Calculated properties

CCSD(T)//ωB97X-D3(BJ) gives the gas-phase reaction TiFI₃ + HI → TiI₄ + HF (remark: the same calculation in ωB97M-V missed its lab check on transition metals' reaction enthalpies) a reaction enthalpy at 298 K of 11.7 kJ/mol.

r²SCAN+rVV10 gives a single Ta adatom on monolayer h-BN under 1.5% of biaxial tension (remark: the program warned about an electronic state; functionals disagree on its spin) a distance to the nearest N atom (at its lowest site) of 2.28 Å, a height above the clean surface's outermost atom (at its lowest site) of 2.28 Å, a Bader charge (at its lowest site) of 0.31 e and a magnitude of its Hirshfeld spin moment (at its lowest site) of 4.14 μB.

RPBE predicts that a single Mg adatom at an A step (with a square microfacet) of Ni(111) has an energy at the step's foot relative to the terrace of -0.639 eV.

DD-PBE0 on HSE06 geometries gives a Zr_Al-Y_Al pair in aluminium nitride (AlN) (charge 0, spin 1/2, about Cs symmetry, nucleus: Al with 4 N at 1.82 to 1.91 Å, 3.29 Å from the atom with the most spin, mean of 2 alike) a quadrupole coupling eQVzz/h of ²⁷Al of 3.46 MHz and a net spin on the atom (in its Voronoi cell) of 0.008 electrons.

ωB97M-V//ωB97X-D3(BJ) gives gaseous TeMePh (name: methyl(phenyl)tellurium) (remark: not checked against measurements; the ion is at best metastable) an adiabatic electron affinity (the anion is in loosely held pieces) of -0.01 eV and an anion vertical detachment energy (the anion is in loosely held pieces) of 2.12 eV.

binary-encounter-Bethe (BEB) theory on G0W0 levels//ωB97X-D3(BJ) predicts that gaseous In(NCO) (name: (isocyanato)indium) (remark: this method missed its lab check) has a peak total electron-impact ionization cross section of 9.26 Å².

HSE06 (relaxed in HSE06) + transition-state theory with r²SCAN prefactors predicts that interstitial H in amorphous In-W oxide (In:W = 14:1) (156-atom sample no. 4) (remark: a learned potential made the glass; the activation energy is too high, to judge by measurements on In-Ga-Zn oxides) has an activation energy of the defect's diffusivity (charge +1, 100 to 400 °C) of 1.01 eV and a log10 of the diffusivity's Arrhenius prefactor in cm²/s (charge +1, 100 to 400 °C) of -2.4.

RPBE + harmonic transition-state theory on rescaled r²SCAN geometries and vibrations predicts that Arᵢ diffusion in cubic tungsten mononitride (WN) (Pm-3m, no. 221) (ground state Ar on a N site with the N atom pushed out, 1 bar Ar, dilute limit, no compound formation) (remark: not checked against measurements; the lowest interstitial has a host atom off its site, which may take a high barrier to reach; in the undisturbed crystal it would dissolve less, bind to vacancies much more strongly and perhaps move faster; the small cell strains the interstitial, raising its energy; one saddle of the network is mostly a move of host atoms, with an assumed prefactor; a lower path may have been missed; reaching this path from the most stable site may cost more) has a log10 of the permeability in atoms/(m s) (100 °C) of -160.3, a log10 of the permeability in atoms/(m s) (400 °C) of -82.1 and a log10 of the permeability in atoms/(m s) (800 °C) of -45.9.

r²SCAN on HSE06 geometries gives an Oᵢ-P_C pair in 4H-carborundum (4H polytype, charge 0, spin 1/2, on the quasi-cubic site of C, about C1 symmetry, nucleus: C with 4 Si at 1.87 to 1.89 Å, 4.44 Å from the atom with the most spin) (remark: this charge is never the stable one; probably depends on the cell's size; sensitive to the k-mesh) a net spin on the atom (in its Voronoi cell) of 0.013 electrons.

DD-PBE0 on HSE06 geometries predicts that a V_Mg-Na_Mg pair in magnesium monoxide (MgO) (charge -1, spin 1, about C2v symmetry, nucleus: Mg with 6 O at 2.02 to 2.17 Å, 2.17 Å from the atom with the most spin, mean of 2 alike) (remark: the isotropic part lacks core polarization) has an isotropic ²⁵Mg hyperfine coupling a of 2.07 MHz and an axial ²⁵Mg hyperfine coupling b (A∥ = a + 2b) of -0.54 MHz.

r²SCAN ΔSCF gives an O atom (of a hydroxyl; neighbours In at 2.21 Å (which has 6 O), In at 2.25 Å (6 O), In at 2.30 Å (6 O); H at 1.018 Å; 1.02 Å from the defect) at interstitial H (charge +1; as a hydroxyl; nearest metals In at 2.5 Å, In at 2.6 Å, In at 2.6 Å, In at 2.7 Å and Ga at 2.8 Å) in amorphous In-Ga-Zn oxide (In:Ga:Zn = 4:1:1) (remark: a learned potential made the glass; without the cell's charged background, about 0.2 eV higher per unit of positive charge) a core-level O 1s binding-energy shift (relative to its element's mean in the defect-free film) of 1.55 eV.

harmonic transition-state theory on r²SCAN+rVV10//rev-vdW-DF2 gives the reaction Ni(PF₃)₄* → Ni(PF₃)₃* + PF₃* on Al/Ni-terminated NiAl(110) precovered with 1.8 PF₃ per nm² (simulation cell of 1.64 nm² in the surface plane) (remark: the same calculation in rev-vdW-DF2 missed its lab check on clean surfaces' barriers; may be too fast, as any rise to the separated fragments isn't counted) a log10 of the forward rate constant in s⁻¹ (200 °C) of -2.2, a log10 of the forward rate constant in s⁻¹ (300 °C) of 0.7, a log10 of the forward rate constant in s⁻¹ (400 °C) of 2.7 and a log10 of the reaction probability per collision from the gas (300 °C, if the layer doesn't block it) of -10.9.

RPBE on rescaled r²SCAN geometries gives a free-standing 0.48 nm thick (10-10) film of Re (P63/mmc) (4 atomic layers, both faces Re-terminated and cut 0.80 Å above the next layer, 300 K, current along [0001]) (remark: not checked against measurements) a ballistic conductance per width (Fermi level shifted by -0.2 eV) of 8.17 G₀/nm, a ballistic conductance per width (Fermi level shifted by -0.1 eV) of 7.38 G₀/nm, a ballistic conductance per width (Fermi level shifted by +0.1 eV) of 7.23 G₀/nm and a ballistic conductance per width (Fermi level shifted by +0.2 eV) of 8.01 G₀/nm.

r²SCAN ΔSCF on r²SCAN+rVV10 geometries gives an O atom (in HO2; bonded to O, and to C of the surface) of reacted O2 (turned into HO2 (with H from the slab, on C)) on (101) facet of SiO₂ in the α-cristobalite phase capped with 4.9 OCH₃ per nm² (coverage 0.61 × 10¹⁴ cm⁻²) (remark: its lab check passed, but had no case like this; other products may be lower) an initial-state part of the O 1s shift (relative to the substrate's own line) of 1.77 eV.

HSE06 ΔSCF on r²SCAN+rVV10 geometries predicts that a surface Al atom (bonded to 3 O, and to 2 O of the adsorbate; 0.5 Å below the adsorbate-free surface's top heavy atom) beside reacted acetylacetone (enol) (split into C5H7O2 (on Al) and H (on O)) on bare a-Al₂O₃ surface (coverage 0.90 × 10¹⁴ cm⁻²) (remark: one small patch, and a learned potential made the glass; other products may be lower) has a core-level Al 2p3/2 binding-energy shift (relative to the substrate's own line) of -0.02 eV.

HISS gives a regular As-As bond with added H and F near the interface of Al2O3 on As-terminated In0.5Ga0.5As(001) (distance from interface 1 1.2 Å, within In₀.₅Ga₀.₅As, upper (001) face ending in As and adjoining Al₂O₃) (remark: one site in one model; shallow levels aren't counted; includes a wider rearrangement of the stack) a stable charge across the gap of In0.5Ga0.5As of 0.00 e.

r²SCAN ΔSCF on r²SCAN+rVV10 geometries predicts that a surface Ga atom (bonded to 5 O, and to N of the adsorbate; 1.7 Å below the adsorbate-free surface's top heavy atom) beside the adsorbed product of the step O-H* + Ti(NMe2)4 → O-Ti(NMe2)3* + HNMe2 on hydroxylated β-Ga2O3(010), with 5.8 terminal OH and 5.8 bridging OH per nm² (coverage 0.73 per nm²) (remark: its lab check passed, but had no case like this; the product may have lower forms) has a core-level Ga 2p3/2 binding-energy shift (relative to the substrate's own line) of -0.38 eV, an initial-state part of the Ga 2p3/2 shift (relative to the substrate's own line) of -0.28 eV and a final-state (screening) part of the Ga 2p3/2 shift (relative to the substrate's own line) of -0.10 eV.

r²SCAN+rVV10 on rev-vdW-DF2 geometries predicts that an ordered monolayer of the phosphonic acid C4H11O3P (R-PO(OH)2 → RPO3H* + ½ H2, R = butyl) on bare θ-TaN(0001), ending in Ta (remark: this kind of calculation missed its lab check; at one density or more, a head's P has sunk onto the metal, so it's no plain phosphonate; at one density or more, a proton has passed between the heads, so the equation gives their average form; at one density or more, a packing that reacted further is lower, so the layer may not last) has a packing density with the lowest energy per molecule (out of 3.36, 3.84 and 4.48) of 3.84 molecules/nm².

PBEsol on r²SCAN+rVV10 geometries predicts that an unsupported (101) nanosheet comprising 6 cationic layers of t-HfO₂ (P42/nmc) ((hkl) on the 3.6 × 3.6 × 5.2 Å cell, 2 H₂O taken up per face, 2 Al replacing Hf plus 1 O vacancy per 45 Å² in-plane cell, dopants in the mid-film layers) (remark: not checked against measurements; sensitive to the arrangement of H; its sign can depend on which middle layer the dopants took) has a change on doping in the vacuum-level step (face with the higher vacuum level before doping minus face with the lower vacuum level before doping) of -0.88 eV.

PBEsol + non-self-consistent spin-orbit coupling on rescaled r²SCAN geometries gives a freestanding 1.43 nm thick membrane with (112) surface orientation, made of tetragonal diplatinum silicide (Pt₂Si) (I4/mmm, no. 139) (7 atomic layers thick, [11-1] transport direction, T = 300 K) (remark: not checked against measurements) a ballistic conductance per width of 9.90 G₀/nm, a ballistic conductance per cross-sectional area of 0.540 ×10¹⁵ S/m², a ratio to the bulk's ballistic conductance per area of 0.713 and a ratio to the bulk's conductivity (at the same constant relaxation time) of 0.475.

r²SCAN+rVV10//rev-vdW-DF2 predicts that the reaction MoCl₄* + SiH₃* → MoCl₃* + SiH₃Cl* on Mo/Si-terminated tetragonal MoSi₂(110) (remark: the same calculation in rev-vdW-DF2 missed its lab check) has an activation barrier from the separately adsorbed reactants of 0.82 eV.

r²SCAN + one-dimensional multiphonon theory with HSE06 coupling gives a Feᵢ center in monoclinic hafnium dioxide (net magnetization 4 μB (q = +2), 3 μB (q = +1)) (remark: the spin is unsure; a lower electronic state was found; from an extrapolated curve; other routes probably dominate; depends on where the coupling is taken; such values missed their lab check badly, and real capture can be far faster) a direct multiphonon capture cross-section at 300 K (electron capture at charge +2) of 1.6e-21 cm².

HSE06 ΔSCF on r²SCAN geometries predicts that an O atom (neighbours Ga at 1.82 Å (which has 4 O), Zn at 1.95 Å (3 O), Ga at 2.07 Å (6 O); 2.59 Å from the defect) at interstitial H (charge -1; as H on metal; nearest metals Ga at 1.6 Å, Zn at 2.2 Å, Zn at 2.6 Å, Ga at 3.1 Å and Ga at 3.2 Å) in amorphous phase of In-Ga-Zn-O with 1:2:1 cation stoichiometry (remark: not checked against measurements; a learned potential made the glass; usually not the lowest form at this charge; includes a lasting rearrangement of the glass; without the cell's charged background, about 0.2 eV higher per unit of positive charge) has a core-level O 1s binding-energy shift (relative to its element's mean in the defect-free film) of -0.50 eV.

r2SCAN gives Mg substituting for Ti at the coincidence interface of C54 TiSi₂(001) with Si-terminated 3C-SiC(111) (substituting on the most open Ti site, one solute atom per 0.59 nm², matched at 3:7 surface cells, rotated by 10.7°, SiC strained by 1.6% and 1%, with a the shortest axis and c the longest) (remark: not checked against measurements; an idealized interface, with no sites tried inside the SiC) a segregation energy from a substitutional site in bulk TiSi2 (negative if bound) of -0.30 eV.

RPBE//rev-vdW-DF2 gives CH₂CH₂I adsorbate on Ir(111) predosed with 1.9 hfac per square nanometre (1.61 nm² cell, hfac: hexafluoroacetylacetonate) (remark: the same calculation in rev-vdW-DF2 missed its lab check on clean surfaces; the clean surface's cell may differ in width) a change in adsorption energy from the clean surface (positive if weaker) of 0.60 eV.

r2SCAN predicts that boron at a Σ = 19 (331)[1-10] symmetrical tilt boundary in an fcc copper bicrystal (solute concentration at the boundary of 1 atom/1.11 nm²) (remark: this method missed its lab check) has a segregation energy from an interstitial site in bulk Cu (negative if bound) (most stable site) of -1.63 eV.

HSE06 + one-dimensional multiphonon theory gives a Cu_Ti center in rutile titanium(IV) oxide (spin magnetic moments of 5 and 4 μB in charge states +2 and +1, respectively, metastable in charge state +1) (remark: the same atoms are lower as another defect; depends on the cell's size; the host also self-traps holes; from an extrapolated curve; such values missed their lab check badly, and real capture can be far faster) a direct multiphonon capture cross-section at 300 K (hole capture at charge +1) of 3.8e-16 cm², a direct multiphonon capture cross-section at 150 K (hole capture at charge +1) of 4.7e-17 cm², a direct multiphonon capture cross-section at 450 K (hole capture at charge +1) of 9.8e-16 cm², a direct multiphonon capture coefficient at 300 K (hole capture at charge +1) of 2.7e-09 cm³/s and an activation energy of the capture cross-section near 300 K (hole capture at charge +1) of 0.07 eV.

binary-encounter-Bethe (BEB) theory on G0W0 levels//ωB97X-D3(BJ) predicts that gaseous Al(hfac) (name: (hexafluoroacetylacetonato)aluminium) (remark: not checked against measurements) has an electron energy at the peak of the ionization cross section of 98 eV.

RPBE//rev-vdW-DF2 gives the reaction SiH3CH3* → CH3* + SiH3* on Si-terminated CoSi2(111) precovered with 2.7 Me-amd per nm² (1.49 nm² cell, Me-amd: N,N'-dimethylacetamidinate) (remark: the layer has a lower arrangement that the search missed; counts from the reactant's rearranged layer; the top may be too high, as its layer is in a higher form than the reactant's; the barrier may be too low, as DFT didn't follow the whole path) an energy of the transition state relative to the gas-phase reactant of 2.56 eV.

r²SCAN with half a core hole gives an O atom (neighbours In at 2.04 Å (which has 5 O), In at 2.16 Å (5 O), In at 2.17 Å (5 O)) in amorphous indium zinc oxide with an atomic In:Zn ratio of 2:1 (non-defective cell, melt-quench realization 7, spectrum broadened by 1 eV, photon energies calibrated using the experimental ZnO peak) (remark: such values missed their lab check; a learned potential made the glass) an onset of the O K-edge absorption (where the cross-section reaches 0.25 Mb) of 531.08 eV, a centroid of the O K-edge absorption (over 528 to 548 eV) of 538.21 eV, a peak energy of the O K-edge absorption (1st of 3 peaks) of 533.0 eV, a peak energy of the O K-edge absorption (2nd of 3 peaks) of 537.4 eV and a peak energy of the O K-edge absorption (3rd of 3 peaks) of 544.2 eV.

r2SCAN gives bromine trapped by the gold vacancy in cubic gold dialuminide (AuAl₂) (Fm-3m, no. 225) (Au vacancy creation plus Br insertion beside 8 Al, chemical potentials set by Br₂ gas and pure gold) (remark: not checked against measurements) a solution energy (without zero-point energy) of 2.79 eV and a solution energy (with zero-point energy) of 2.79 eV.

HSE06 predicts that fluorine substituting for oxygen in amorphous indium zinc oxide with In:Zn = 1:3 (remark: a learned potential made the glass; not checked against measurements; a lower hop is often missed; one hop doesn't show how mobile it is) has a standard deviation over sites of the lowest single-hop barrier (charge +1, F moves to another place) of 0.50 eV.